Formula  Space group  Method  Imaginary part of the interband dielectric function at 0.5 eV  Imaginary part of the interband dielectric function at 0.75 eV  Imaginary part of the interband dielectric function at 1 eV  Imaginary part of the interband dielectric function at 1.25 eV  Imaginary part of the interband dielectric function at 1.5 eV  Imaginary part of the interband dielectric function at 2 eV
Sr5Cu2In  I4/mcm  r2SCAN meta-GGA  57  35  30  22  16  11